Simulation summary

Mo7V [Im-3m]
functional: r2SCAN
E_form: -0.05 eV atom⁻¹

Al3Ag2Ca [P6/mmm]
functional: r2SCAN
E_form: -0.30 eV atom⁻¹

Tc4AcGe2 [Cmmm]
functional: r2SCAN
E_form: -0.42 eV atom⁻¹

HfZnS3 [Cmc2_1]
functional: r²SCAN+rVV10
E_form: -1.36 eV atom⁻¹

PbSnB2O6 [R-3]
functional: r2SCAN
E_form: -2.15 eV atom⁻¹

PdZr2Se2S4 [P-3m1]
functional: r²SCAN+rVV10
E_form: -1.29 eV atom⁻¹

CoZrC2 [Amm2]
functional: r2SCAN
E_form: -0.28 eV atom⁻¹

AlBeCu [Imma]
functional: r2SCAN
E_form: -0.15 eV atom⁻¹

thallium antimony telluride (TlSbTe2) [R-3m]
functional: r²SCAN+rVV10
E_form: -0.24 eV atom⁻¹

CaGeF [R-3m]
functional: r2SCAN
E_form: -2.38 eV atom⁻¹

YGeTe3 [R-3]
functional: optB86b-vdW
E_form: -0.74 eV atom⁻¹

In8LuP9S36 [I-4]
functional: r²SCAN+rVV10
E_form: -0.54 eV atom⁻¹

AlHfTe [P4/nmm]
functional: r²SCAN+rVV10
E_form: -0.56 eV atom⁻¹

ZnNiYbSi2 [I-4m2]
functional: r2SCAN
E_form: -0.60 eV atom⁻¹

ReSbO6 [R-3]
functional: r2SCAN
E_form: -1.50 eV atom⁻¹

MoCrP2 [P-6m2]
functional: r2SCAN
E_form: -0.55 eV atom⁻¹